compound & symmetry & functional & density [g/cc] & E_hull (compound itself excluded from the hull) [meV/atom] & cohesive energy [eV/atom] \\
\hline
NaTlBa2Te4 & I-42m & r²SCAN+rVV10 & 6.07 & 42 & 3.54 \\
KTa(BO3)2 & R-3, rhombohedral & DFT-r2SCAN & 4.47 & 10 & 6.59 \\